crystal; symmetry; theory; result
Li4HgCd3S6; P42cm; r²SCAN+rVV10; total magnetic moment per atom 0.00 Bohr magnetons per atom
Sr5Ge3; I4/mcm; r²SCAN; "D_calc 4.14 g/cm^3; energy above the convex hull of competing phases 7 meV/atom; E_coh 3.24 eV per atom; DOS at EF 0.25 per eV per atom"
Zr5Al6C9; R-3m; r²SCAN; ω_max(Γ) without LO-TO splitting 790 cm-1
tetragonal Pr2NiO4; I4/mmm; r²SCAN; "G-modulus 83 GPa; modulus of elasticity 213 GPa"
ScAg3Hg2; P4/mmm; r²SCAN; "D_calc 11.02 g/cm^3; energy above the convex hull of competing phases 43 meV/atom; E_coh 2.41 eV per atom; DOS at EF 0.44 per eV per atom"
Co2SiP; C2/m; r²SCAN; total magnetic moment per atom 0.00 Bohr magnetons per atom
CsLiMg2O3; Ama2; r²SCAN; "G-modulus 38 GPa; modulus of elasticity 97 GPa"
Li6BaCa3P2N8; P-3m1; r²SCAN; calculated bandgap 1.54 eV